- TlBi3O4I2 in Amm2: r2SCAN+rVV10 formation energy per atom -1.2 eV atom⁻¹
- Sc3Cu4Si4 in Immm, no. 71: PBEsol formation energy per atom -0.7 eV atom⁻¹
- Hf2Re3Os in Ama2: r2SCAN formation energy per atom -0.4 eV atom⁻¹
- Si2O3(SO4) in C2, no. 5: r2SCAN0 formation energy per atom -2.3 eV atom⁻¹
- IrTeBr in R-3, no. 148, no spin: r2SCAN+rVV10 formation energy per atom -0.3 eV atom⁻¹
- Cu2MnCl6 in Pnnm, no. 58: r2SCAN+rVV10 formation energy per atom -1.1 eV atom⁻¹
- RbH2I2 in P-4m2: r2SCAN formation energy per atom -0.7 eV atom⁻¹
- Cd2P2Se6 in R-3, no. 148: r2SCAN formation energy per atom -0.4 eV atom⁻¹
- SnTc2O6 in C2/m, no. 12: r2SCAN formation energy per atom -1.7 eV atom⁻¹
- CeRhPt2 in P3121: r2SCAN formation energy per atom -0.9 eV atom⁻¹
- V2P in Pnma, no. 62: PBE formation energy per atom -0.8 eV atom⁻¹
- BaSnS2 in P2_1/c, no. 14: r2SCAN formation energy per atom -1.5 eV atom⁻¹
- RbAuBr3Cl in Pc, no. 7: r2SCAN+rVV10 formation energy per atom -0.9 eV atom⁻¹
- Ra2ZnSi2O7 in P-42_1m, no. 113: r2SCAN formation energy per atom -2.9 eV atom⁻¹
- LaAu3Br6 in R-3, no. 148: PBE formation energy per atom -0.8 eV atom⁻¹
- SmZrSb in I4/mmm, no. 139: r2SCAN formation energy per atom -1.0 eV atom⁻¹
- Ca3PCl3 in Pm-3m: r2SCAN formation energy per atom -2.3 eV atom⁻¹
- Mg4Sb2S in R3m, no. 160: r2SCAN formation energy per atom -0.7 eV atom⁻¹
- Li11Sm2Rh3 in P4/mmm: r2SCAN formation energy per atom -0.2 eV atom⁻¹
- BiCrO3 in R3c, no. 161: r2SCAN+U formation energy per atom -1.9 eV atom⁻¹
- Zr2Mn2InAl in Cmcm, no. 63: r2SCAN formation energy per atom -0.4 eV atom⁻¹
- SmCuO2 in R-3m, no. 166: r2SCAN+rVV10 formation energy per atom -2.5 eV atom⁻¹
- Ti2MnCo2Ga in R-3m, no. 166: r2SCAN formation energy per atom -0.3 eV atom⁻¹
- GdCo2B2 in I4/mmm, no. 139: PBE formation energy per atom -0.5 eV atom⁻¹
- KF3 in I4/mcm: r2SCAN+rVV10 formation energy per atom -1.6 eV atom⁻¹
- Ge5B2O9Te4 in P1, no. 1: PBE formation energy per atom -1.3 eV atom⁻¹
- VCl4 in P2/m, no. 10: r2SCAN+rVV10 formation energy per atom -1.5 eV atom⁻¹
- K3Lu3Pt2S10 in Cm, no. 8: r2SCAN+rVV10 formation energy per atom -1.5 eV atom⁻¹
- MnFeCoNi in F-43m, no. 216: r2SCAN formation energy per atom -0.2 eV atom⁻¹
- Sr3LaCrTc3O12 in P1, no. 1: r2SCAN formation energy per atom -2.6 eV atom⁻¹
- LaCr2B6 in Immm: PBE formation energy per atom -0.5 eV atom⁻¹
- FrRbHfF6 in Cm, no. 8: r2SCAN formation energy per atom -3.6 eV atom⁻¹